Nb5Al (C2/m), substitutional Sn impurity at the Al site, 1 in 4
functional: MACE-MPA-0 (machine-learned potential)
substitution energy: 0.2 eV

Ag2HgSiSSe3 (Cm), substitutional Br impurity at the S site, 1 in 4
functional: SCAN+rVV10
remark: doubtful: it includes the strain energy of another functional's geometry
substitution energy: 0.5 eV

Cu2HgSiSe2Te2 (C2), Br substituting for Te, 1 in 8
functional: DFT-HSE06
remark: doubtful
substitution energy: 0.5 eV

SrZnSb2 (P4/nmm), substitutional K impurity at the Sr site, 1 in 8
functional: DFT-PBEsol
substitution energy: 1.5 eV

Cd2Zn4S3Se3 (Pm), I substituting for Se (site 2 of 3), 1 in 6
functional: AM05
remark: doubtful: it includes the strain energy of another functional's geometry
substitution energy: 1.7 eV

Hf2Ru6B (Fm-3m), substitutional Ga impurity at the B site, 1 in 4
functional: DFT-HSE06
substitution energy: 3.1 eV

tungsten diphosphide (Cmc21), substitutional Sr impurity at the W site, 1 in 12
functional: DFT-HSE06
substitution energy: 3.8 eV

Hf2Ge (I4/mcm), substitutional Lu impurity at the Hf site, 1 in 16
functional: DFT-r2SCAN
substitution energy: 0.4 eV